Compound  Symmetry  Functional  Ag 4d orbital occupancy per atom  Ag 4d-band center vs. EF (occupied states) [eV]  In 5s orbital occupancy per atom  In 5s-band center vs. EF (occupied states) [eV]  In 5p orbital occupancy per atom  In 5p-band center vs. EF (occupied states) [eV]
Mg3Ag7In2  I4/mmm  r2SCAN  9.8  -5.31  1.5  -6.12  3.2  -3.06